Calculated properties

- beta-Si$_{3}$N$_{4}$ (0001) (clean surface), F atom (bonded to C; one of 3 alike) of intact adsorbed CF4, coverage 0.67 per nm²: HSE06 ΔSCF on r²SCAN+rVV10 geometries (remark: not checked against measurements; the surface is metastable, as it has a lower form; at best metastable, as a reacted form is lower; less sure, as electrons probably drifted into a level that the hole pulls down) core-level F 1s binding-energy shift (relative to F bonded to C in gaseous CF4) 0.40 eV
- clean (111) surface of iridium, F atom (bonded to Ir of the surface) of the adsorbed product of the step WF6 → WF5* + F*, coverage 0.98 per nm²: r²SCAN ΔSCF on r²SCAN+rVV10 geometries (remark: not checked against measurements; the product may have lower forms) core-level F 1s binding-energy shift (relative to F bonded to W in gaseous WF6, after adding the adsorbate-free surface's work function) -6.11 eV, initial-state part of the F 1s shift (relative to F bonded to W in gaseous WF6, after adding the adsorbate-free surface's work function) -2.65 eV, final-state (screening) part of the F 1s shift (relative to F bonded to W in gaseous WF6, after adding the adsorbate-free surface's work function) -3.46 eV
- clean (0001) surface of hexagonal La$_{2}$O$_{3}$, F atom (bonded to 2 La of the surface) of reacted SF6 (split into F4S (on La) and 2 × F (on La)), coverage 0.83 per nm²: PBEsol ΔSCF on r²SCAN+rVV10 geometries (remark: not checked against measurements; other products may be lower; a little less sure, as it converged slowly) core-level F 1s binding-energy shift (relative to F bonded to S in gaseous SF6) -6.13 eV
- clean (111) surface of copper, F atom (in F5Mo; bonded to Mo) of the adsorbed product of the step MoF6 → MoF5* + F*, coverage 1.14 per nm²: RPBE ΔSCF on r²SCAN+rVV10 geometries (remark: not checked against measurements; may be in another magnetic state; the product may have lower forms) core-level F 1s binding-energy shift (relative to F bonded to Mo in gaseous MoF6, after adding the adsorbate-free surface's work function) -4.99 eV
- amorphous HfO$_{2}$ with 6.7 F atoms/nm², F atom (bonded to 2 Hf of the surface) of reacted F2 (split into 2 × F (on Hf)), coverage 0.84 per nm²: PBEsol ΔSCF on r²SCAN+rVV10 geometries (remark: not checked against measurements; one small patch, and a learned potential made the glass; the surface is metastable, as it has a lower form; other products may be lower) core-level F 1s binding-energy shift (relative to F bonded to F in gaseous F2) -6.76 eV
- pristine CoSi$_{2}$(111) terminated by a complete Si–Co–Si triple layer, F atom (bonded to Si of the surface; one of 3 alike) of reacted SF4 (split into FS (on Co and Si) and 3 × F (on Si)), coverage 0.91 per nm²: PBEsol ΔSCF on r²SCAN+rVV10 geometries (remark: not checked against measurements; other products may be lower) core-level F 1s binding-energy shift (relative to F bonded to S in gaseous SF4, a mean over 4 such atoms, after adding the adsorbate-free surface's work function) -3.82 eV
- fluorinated wurtzite ZnO(10$\bar{1}$0) slab, 11.9 F per nm², F atom (in F5Mo; bonded to Mo; one of 3 alike) of reacted MoF6 (split into F5MoO (with O from the slab, on Zn) and F (on Zn)), coverage 0.75 per nm²: r²SCAN ΔSCF on r²SCAN+rVV10 geometries (remark: not checked against measurements; the surface is metastable, as it has a lower form; other products may be lower; less sure, as electrons probably drifted into a level that the hole pulls down) core-level F 1s binding-energy shift (relative to F bonded to Mo in gaseous MoF6) -1.22 eV, final-state (screening) part of the F 1s shift (relative to F bonded to Mo in gaseous MoF6) -1.21 eV
- hydroxylated anatase TiO2(001), with 4.7 terminal OH per nm², F atom (bonded to Ti of the surface; one of 2 alike) of reacted NF3 (split into NO (with O from the slab, with no bond to the surface) and 3 × F (on Ti)), coverage 0.78 per nm²: PBEsol ΔSCF on r²SCAN+rVV10 geometries (remark: not checked against measurements; the real surface's full reconstruction is left out; other products may be lower) core-level F 1s binding-energy shift (relative to F bonded to N in gaseous NF3) -4.88 eV
- bare InP (110) substrate, F atom (bonded to Mo; one of 6 alike) of intact adsorbed MoF6, coverage 0.68 per nm²: PBEsol ΔSCF on r²SCAN+rVV10 geometries (remark: not checked against measurements; less sure, as electrons probably drifted into a level that the hole pulls down) core-level F 1s binding-energy shift (relative to F bonded to Mo in gaseous MoF6) -3.70 eV
- amorphous SiO$_{2}$ with 4.1 OH groups/nm², F atom (bonded to Ta; F-Ta 1.87 Å; one of 4 alike) of intact adsorbed TaF5, coverage 0.69 per nm²: r²SCAN ΔSCF on r²SCAN+rVV10 geometries (remark: not checked against measurements; one small patch, and a learned potential made the glass; the surface is metastable, as it has a lower form) core-level F 1s binding-energy shift (relative to F bonded to Ta in gaseous TaF5, a mean over 5 such atoms) -1.61 eV, initial-state part of the F 1s shift (relative to F bonded to Ta in gaseous TaF5, a mean over 5 such atoms) -0.88 eV, final-state (screening) part of the F 1s shift (relative to F bonded to Ta in gaseous TaF5, a mean over 5 such atoms) -0.73 eV
- beta-Ga$_{2}$O$_{3}$ (010) (clean surface), F atom (bonded to 2 Ga of the surface; one of 3 alike) of reacted NF3 (split into NO (with O from the slab, with no bond to the surface) and 3 × F (on Ga)), coverage 0.73 per nm²: HSE06 ΔSCF on r²SCAN+rVV10 geometries (remark: not checked against measurements; the surface is metastable, as it has a lower form; other products may be lower) core-level F 1s binding-energy shift (relative to F bonded to N in gaseous NF3) -3.72 eV
- bare ($\bar{1}$11) surface of monoclinic ZrO$_{2}$, F atom (bonded to Zr of the surface) of reacted SiMe3F (split into C3H9Si (on O) and F (on Zr)), coverage 0.75 per nm²: PBEsol ΔSCF on r²SCAN+rVV10 geometries (remark: not checked against measurements; other products may be lower) core-level F 1s binding-energy shift (relative to F bonded to Si in gaseous SiMe3F) -2.83 eV